{"formula": "Ag(HF2)F2", "sg": "Cmcm", "xc": "r2SCAN+rVV10", "effective mass of electrons along the crystallographic a axis [mₑ]": 0.97, "electron effective mass along c [mₑ]": 45}
{"formula": "RhI2Cl", "sg": "C2/m, monoclinic", "xc": "r2SCAN+rVV10", "electron effective mass at 3° from [101] [mₑ]": 0.73, "b-axis electron effective mass [mₑ]": 1.1, "electron effective mass at 2° from [10−1] [mₑ]": 3.8}
{"formula": "Ga3AlO6", "sg": "P-1", "xc": "r²SCAN", "effective mass of electrons at an angle of 31° to the normal of the ab plane [mₑ]": 0.30, "effective electron mass at 40° to the a direction [mₑ]": 0.31, "effective electron mass at 43° to the b* axis [mₑ]": 0.32}
{"formula": "KB3H8", "sg": "Cmcm, orthorhombic", "xc": "r²SCAN", "effective mass of electrons along the crystallographic a axis [mₑ]": 0.84, "electron effective mass along c [mₑ]": 1.4, "b-axis electron effective mass [mₑ]": 1.9}
{"formula": "AgZnCl3", "sg": "C2/c, monoclinic", "xc": "r2SCAN+rVV10", "electron effective mass at 23° from [101] [mₑ]": 0.33, "electron effective mass at 13° from [10−1] [mₑ]": 0.35, "b-axis electron effective mass [mₑ]": 0.38}
{"formula": "C14H12AgN3O5", "sg": "P-1, triclinic", "xc": "r2SCAN+rVV10", "effective mass of electrons along the crystallographic a axis [mₑ]": 4.5, "electron effective mass at 5° from the c axis [mₑ]": 37}
{"formula": "HfZrO4", "sg": "P-1, triclinic", "xc": "r²SCAN", "mn* at 16° to the bc-plane normal [mₑ]": 1.1, "effective electron mass at 17° to the b* axis [mₑ]": 1.4, "electron effective mass at 15° from the c axis [mₑ]": 6.3}
{"formula": "SbOF", "sg": "Pnma", "xc": "r2SCAN+rVV10", "b-axis electron effective mass [mₑ]": 0.38, "electron effective mass along c [mₑ]": 0.77, "effective mass of electrons along the crystallographic a axis [mₑ]": 1.2}
{"formula": "CaZnP", "sg": "C2/m", "xc": "r²SCAN", "electron effective mass at 19° from the c axis [mₑ]": 0.96, "b-axis electron effective mass [mₑ]": 1.0, "mn* at 19° to the bc-plane normal [mₑ]": 1.8}
{"formula": "Ni3Cr10O18", "sg": "P-3, trigonal", "xc": "r2SCAN+U", "me* in the ab plane [mₑ]": 9.6}
{"formula": "wurtzite AlP", "xc": "r²SCAN", "me* in the ab plane [mₑ]": 0.24, "electron effective mass along c [mₑ]": 1.0}
{"formula": "PbGa2PaBr8", "sg": "P2/m, monoclinic", "xc": "r2SCAN+rVV10", "electron effective mass at 4° from [10−1] [mₑ]": 4.3, "b-axis electron effective mass [mₑ]": 18, "electron effective mass at 6° from [101] [mₑ]": 25}
{"formula": "AlTe", "sg": "P-3m1", "xc": "r2SCAN+rVV10", "me* in the ab plane [mₑ]": 0.53, "electron effective mass along c [mₑ]": 0.28}
{"formula": "SrSnS3", "sg": "R-3, rhombohedral", "xc": "r2SCAN+rVV10", "me* in the ab plane [mₑ]": 0.65, "electron effective mass along c [mₑ]": 0.60}
{"formula": "Na3MnTi2Se6", "sg": "P-1, triclinic", "xc": "r²SCAN", "electron effective mass at 3° from [1−10] [mₑ]": 0.82, "electron effective mass at 17° from [11−1] [mₑ]": 3.5, "electron effective mass at 8° from the c axis [mₑ]": 5.6}
{"formula": "CaHfV2O8", "sg": "I-4m2, tetragonal", "xc": "r²SCAN", "me* in the ab plane [mₑ]": 1.1, "electron effective mass along c [mₑ]": 0.90}